Crystal & Symmetry & Theory & Result \\
\hline
LiHfAl$_6$ intermetallic & No. 123 & r2SCAN & states at Fermi level with spin-orbit coupling 0.33 per eV per atom; cohesive energy with spin-orbit coupling 3.90 eV/atom \\
Li$_3$PaPu$_2$Te$_6$ (lithium protactinium plutonium telluride) & No. 12 & r²SCAN+rVV10 & states at Fermi level with spin-orbit coupling 0.78 per eV per atom \\
ScHf$_2$Pd$_3$ intermetallic & No. 74 & r2SCAN & states at Fermi level with spin-orbit coupling 0.79 per eV per atom \\
TaWCr2 & Fm-3m & r2SCAN & states at Fermi level with spin-orbit coupling 0.53 per eV per atom; cohesive energy with spin-orbit coupling 5.44 eV/atom \\
Y$_4$GaI$_5$ (yttrium gallium iodide) & No. 12 & r²SCAN+rVV10 & states at Fermi level with spin-orbit coupling 0.46 per eV per atom \\
Pd$_7$Sn$_3$ intermetallic & No. 12 & r2SCAN & states at Fermi level with spin-orbit coupling 0.45 per eV per atom \\
SrIn$_{12}$Bi$_6$ intermetallic & No. 148 & r²SCAN+rVV10 & states at Fermi level with spin-orbit coupling 0.46 per eV per atom \\
Co3Ir & Pnma & r2SCAN & states at Fermi level with spin-orbit coupling 0.75 per eV per atom; cohesive energy with spin-orbit coupling 5.06 eV/atom \\
YMgAu$_2$Zn$_2$ intermetallic & No. 164 & r2SCAN & states at Fermi level with spin-orbit coupling 0.42 per eV per atom \\
W$_2$Cr$_3$Fe intermetallic & No. 166 & r2SCAN & states at Fermi level with spin-orbit coupling 0.99 per eV per atom; cohesive energy with spin-orbit coupling 4.81 eV/atom \\
WRu$_6$Al$_5$ intermetallic & No. 65 & r2SCAN & states at Fermi level with spin-orbit coupling 0.53 per eV per atom; cohesive energy with spin-orbit coupling 5.87 eV/atom \\
Ca$_2$Au$_3$Zn$_4$Al intermetallic & No. 115 & r2SCAN & states at Fermi level with spin-orbit coupling 0.44 per eV per atom \\